1. bare β-Si3N4(0001), reaction Ti(NMe2)3* → Ti(NMe2)2* + NMe2* (further dissociation; following Ti(NMe2)4 → Ti(NMe2)3* + NMe2*; the grafted Ti is bonded to three N of the surface), 1.50 nm² cell: rev-vdW-DF2//r2SCAN+rVV10 (remark: not checked against measurements; the initial surface has a lower form) ΔE -1.05 eV
2. in-diffusion of F at Ru/Si-terminated CsCl-structured RuSi(110), the most weakly bound atom of an adsorbed layer of 5.5 F atoms/nm² (4 per cell), with the others left on the surface, from its most stable site on the surface to that 2.15 to 4.3 Å deep: RPBE + harmonic transition-state theory on rescaled rev-vdW-DF2 geometries and vibrations (remark: not checked against measurements; metastable, as a structure with another adatom moved lies lower; a lower route may have been missed; a lower minimum on the outer side makes the barrier from there higher; the saddle leads to a state with a displaced host atom; the saddle leads to a state with another adatom moved) log₁₀(k/s⁻¹) at 200 °C -39.2, log₁₀(k/s⁻¹) at 300 °C -30.3, log₁₀(k/s⁻¹) at 400 °C -24.0
3. surface reaction AlF(ads) + H(ads) → Al(ads) + HF(ads) on Al/Ru-terminated RuAl(110): harmonic transition-state theory on rev-vdW-DF2 (remark: this method missed its lab check on barriers) log10 of the forward rate constant in s⁻¹ at 200 °C, per site at unit coverages -11.5, log10 of the forward rate constant in s⁻¹ at 300 °C, per site at unit coverages -7.2, log10 of the forward rate constant in s⁻¹ at 400 °C, per site at unit coverages -4.1, common logarithm of the rate constant of the back reaction in s⁻¹ per site, at 300 °C and unit coverages 12.5
4. adsorbed CH3OH → adsorbed CH3O + adsorbed H on Ru(0001) bearing 1.9 adsorbed chd per nm², 1.59 nm² cell, chd: 1,3-cyclohexadiene: r2SCAN+rVV10//rev-vdW-DF2 (remark: the same calculation in rev-vdW-DF2 missed its lab check on clean surfaces' barriers; any barrier to entering the layer is left out) ETS − E(gas-phase reactant) -0.09 eV
5. zincite (zinc(II) oxide), N_{O}, charge +1, 2 unpaired electrons, no free-carrier scattering, 1e20 defects/cm³: PBEsol (partly with r2SCAN force constants) + T-matrix and Boltzmann transport (remark: the same calculation in r2SCAN missed its lab check on dopants that give free carriers; leaves out scattering by the defect's spin or reorientation; from a small supercell, whose images affect the defect strongly; the longest shear waves are probably too slow; sensitive to a small gap between the defect's levels) average mass-only phonon-defect scattering rate at 0.5 THz 1.1e-05 ns⁻¹, average mass-only phonon-defect scattering rate at 1 THz 0.00016 ns⁻¹
6. N2H4(ads) → NH2NH(ads) + H(ads) on Rh(111) at a CO precoverage of 9.9 nm⁻², 1.01 nm² cell: RPBE//rev-vdW-DF2 (remark: not checked against measurements) reaction energy for separately adsorbed reactants and products 0.28 eV
7. gaseous MoCpCl(CO), name: carbonylchloro(cyclopentadienyl)molybdenum: G0W0@ωB97X-D3(BJ)//ωB97X-D3(BJ) (remark: not checked against measurements) EB of occupied level 19 (numbered from the HOMO, degenerate levels grouped) 23.5 eV, EB of occupied level 20 (numbered from the HOMO, degenerate levels grouped) 27.8 eV, EB of occupied level 21 (numbered from the HOMO, degenerate levels grouped) 34.0 eV
8. H/Ge(111) at a coverage of one H on every top-layer Ge atom, etch step (*Ge)GeCl3 + HCl(g) → *GeH + GeCl4(g) (HCl breaking the last Ge-Ge back bond), 1.25 nm² cell: r2SCAN+rVV10 (remark: not checked against measurements) reactant adsorption energy (negative if bound) -0.24 eV, ΔE_rxn with reactants and products at infinite separation 0.40 eV, energy change on forming the adsorbed products from the separated reactants 0.20 eV, energy required to desorb the volatile reaction product 0.20 eV
9. monoclinic zirconium dioxide [No. 14], Al_{Zr}-H_{i} complex, charge -1, spin 1/2, about C1 symmetry, nucleus: Zr with 7 O at 2.07 to 2.32 Å, 3.32 Å from the atom with the most spin: HSE06 hybrid DFT (remark: this charge is never the stable one) site spin magnetisation (Voronoi-cell integration) 0.075 electrons, spin-up minus spin-down s occupation in the atom's PAW sphere 0.004 electrons, d-orbital spin population in the atom's PAW sphere 0.052 electrons
10. amorphous InGaO_x (In/Ga = 1/1), O atom (neighbours Ga at 1.82 Å (which has 4 O), Ga at 1.89 Å (4 O), In at 2.18 Å (6 O); 3.84 Å from the defect) at an O vacancy holding one H (charge +1; as H on metal; the missing O was bonded to 1 In and 2 Ga; nearest metals Ga at 1.6 Å, In at 2.2 Å, Ga at 2.8 Å, In at 3.4 Å and Ga at 3.6 Å): r2SCAN meta-GGA (remark: such values missed their lab check; a learned potential made the glass; includes a lasting rearrangement of the glass) nuclear quadrupole coupling constant C_Q of ¹⁷O 3.71 MHz, EFG asymmetry parameter η 0.58
11. amorphous In-Ga-Zn oxide (In:Ga:Zn = 1:1:4), Zn atom (bonded to 5 O; to 4 O without the defect; 3.48 Å from the defect) at interstitial H (charge -1; as a hydroxyl; nearest metals Zn at 2.3 Å, Zn at 2.7 Å, Zn at 2.7 Å, Ga at 2.8 Å and In at 2.8 Å): HSE06 on r2SCAN geometries (remark: such values missed their lab check; a learned potential made the glass; metals trap two of the electrons, and in HSE06 such forms are almost never as stable as charge +1; includes a lasting rearrangement of the glass) C_Q(⁶⁷Zn) -12.4 MHz
12. ordered Ga0.25Al0.75P [No. 215], Cd_{Al}, an ordered alloy: HSE06 hybrid DFT (remark: not converged with the cell's size; not checked against measurements) luminescence band width at room temperature for capture of an electron by the defect with charge 0 0.27 eV
13. adsorbed SiH2I on the Si-terminated (111) surface of C54-phase TiSi2 at a N(CH3)2 precoverage of 3.7 nm⁻², 1.36 nm² cell: rev-vdW-DF2 minimum Si-Si bond length between adsorbate and surface 2.31 Å, shortest Si–Ti bond length between adsorbate and surface 2.75 Å, shortest H–Ti bond length between adsorbate and surface 1.98 Å, longest Si–H bond in the adsorbed species 1.60 Å, r(Si–I) within the adsorbate 2.57 Å
14. rhenium [No. 194], O–vacancy complex, O next to 3 Re, including the vacancy's formation, O taken from H2O with release of H2: RPBE on rescaled r2SCAN geometries (remark: not checked against measurements) solution energy without ZPE correction 3.87 eV, ZPE-corrected solution energy (ZPE from r2SCAN) 3.67 eV
15. alpha-gallium(III) nitride, Mo_{i}, charge +3, spin 3/2, about Cs symmetry, nucleus: N with 3 Ga at 1.95 to 1.98 Å and 1 Mo at 2.04 Å, 2.04 Å from the atom with the most spin: PBEsol on HSE06 geometries isotropic part of the nitrogen-14 hyperfine tensor 0.12 MHz, axial part b of the ¹⁴N hyperfine interaction (A∥ = a_iso + 2b) -1.58 MHz, ¹⁴N nuclear quadrupole coupling constant -1.13 MHz, site spin magnetisation (Voronoi-cell integration) 0.203 electrons
16. amorphous InGaO_x (In/Ga = 3/1), 54 In atoms, defect-free, quenched sample 8: r2SCAN meta-GGA (remark: such values missed their lab check, which had only other elements; a learned potential made the glass) mean absolute ¹¹⁵In quadrupolar coupling constant C_Q over all sites 191 MHz, ⟨abs(C_Q)⟩ of ¹¹⁵In over the 18 sites with 5 In–O bonds each 207 MHz, ⟨abs(C_Q)⟩ of ¹¹⁵In over the 33 sites with 6 In–O bonds each 183 MHz
17. HCO adsorbed on Mo(110) precovered with 1.1 PhMe per nm², 1.75 nm² cell: rev-vdW-DF2 (remark: this method missed its lab check on clean surfaces) ΔEf (vs. CH4(g), H2O(g), H2(g)) 0.18 eV
18. β-gallium(III) oxide [No. 12], Li_{Ga}-Ti_{Ga} complex, in its lowest form at each charge: r2SCAN meta-GGA (remark: not checked against measurements) lowest principal value of the elastic dipole tensor for q = -1, EF = E_VBM (positive = expansive) 3.7 eV, elastic dipole tensor, middle principal component, q = -1, EF at VBM, positive if the defect expands the lattice 4.4 eV, largest principal value of the elastic dipole tensor in charge state -1 with the Fermi level at the VBM (positive for lattice expansion) 4.6 eV
19. aqueous-phase oxidation of Ga(OH)2(H2O)-PH2 (a model cluster for GaP) with H2O2 at the Ga-P bond, 4 further explicit waters, etchant at 1 mol/L, multistep oxidation: LC-ωPBE-D3(BJ)/SMD//B3LYP-D4 (remark: this method missed its lab check; the change with temperature is unreliable; the metal has fewer neighbors than in many solids, so may react far more easily than its film; the metal may hold too few waters; ωB97M-V's barriers on metals are below measured ones) lg(k/s⁻¹) per bond from Eyring theory at 80 °C and c(etchant) = 1 mol/L -5.0
20. non-crystalline In–Ga–Zn oxide with [In]:[Ga]:[Zn] = 2:1:3, H atom (neighbours Zn at 1.74 Å (which has 5 O), Zn at 1.76 Å (4 O), In at 2.27 Å (5 O); nearest O at 2.72 and 2.74 Å) at an O vacancy holding one H (charge +1; as H on metal; the missing O was bonded to 1 In, 1 Ga and 2 Zn; nearest metals Zn at 1.8 Å, Zn at 1.9 Å, In at 2.2 Å, Ga at 2.3 Å and Zn at 3.4 Å): r2SCAN meta-GGA (remark: such values missed their lab check, which had only other elements; a learned potential made the glass; the sign means little, as η is near 1) quadrupolar coupling C_Q(²H) 0.040 MHz, EFG asymmetry parameter η 0.89
21. silicon carbodiimide nitride [No. 41], Ir_{Si}: DD-RSH-CAM nearest-neighbour Ir–N distance, charge state +2 1.81 Å, Δr(Ir) from the lattice site, q = +2 0.18 Å, nearest-neighbour Ir–N distance, charge state +1 1.81 Å, Δr(Ir) from the lattice site, q = +1 0.24 Å, nearest-neighbour Ir–N distance, charge state 0 1.90 Å, Δr(Ir) from the lattice site, q = 0 0.33 Å
22. vanadium mononitride [No. 187], fluorine trapped by the nitrogen vacancy, F next to 6 V and 8 N, including the vacancy's formation, F taken from F2 gas, removed N referred to the pure element: RPBE on rescaled r2SCAN geometries (remark: not checked against measurements) solution energy without ZPE correction 0.33 eV, ZPE-corrected solution energy (ZPE from r2SCAN) 0.37 eV
23. (111) face of bare silver, ordered monolayer of the phosphonic acid C10H6F17O3P (R-PO(OH)2 → RPO3* + H2, R = 1H,1H,2H,2H-perfluorodecyl), 2.78 molecules per nm², 1 per cell: optB88-vdW on rev-vdW-DF2 geometries (remark: not checked against measurements) monolayer formation energy per molecule from the uncoated substrate and the vapor (negative values favorable) -1.16 eV
24. monoclinic hafnia [No. 14], S_{O}-F_{i} complex, charge 0, spin 1/2, on the O site with 3 Hf at a mean 2.08 Å, about C1 symmetry, nucleus: Hf with 6 O at 2.12 to 2.31 Å, 1 F at 2.24 Å and 1 S at 2.45 Å, 2.45 Å from the atom with the most spin: HSE06 hybrid DFT (remark: this charge is never the stable one; the isotropic part lacks core polarization) ¹⁷⁷Hf Fermi contact hyperfine interaction 16.3 MHz, dipolar ¹⁷⁷Hf hyperfine coupling constant T (A∥ = a_iso + 2T) 2.33 MHz